Ca2Hg2CSe (space group P-6) was studied in GGA-PBE, where its density of states N(E) averaged over approximately E_F ± 0.4 eV equals 0.304 states/eV per atom.
tetragonal strontium magnesium oxide Sr₃MgO₄ (space group P4/mmm) (keeping the Ca₃MgO₄ lattice) was studied in SevenNet-0 (machine-learned potential), where its bulk elastic modulus equals 195 GPa.
Within PET-OMat-S (machine-learned potential), trigonal tantalum vanadium nitride TaVN₂ (space group P3m1) (remark: doubtful: it relaxed to a cell whose proportions differ from the given one's by over 8%; without LO-TO splitting) is found to have an ω_max(Γ) of 548 cm-1.
monoclinic platinum palladium nickel silicide Pt₅Pd₂NiSi₈ (space group Pm) (uniaxial strain ε = +2.4% along [010]) was studied in GGA-PBE, where its cell length a equals 5.935 Å, its unit-cell parameter b equals 3.656 Å, its unit cell dimension c equals 11.10 Å, its mass density equals 10.15 g cm⁻³, its average nearest-neighbor distance ⟨d_NN⟩ equals 2.417 Å and its minimum first-shell distance around Pt equals 2.372 Å.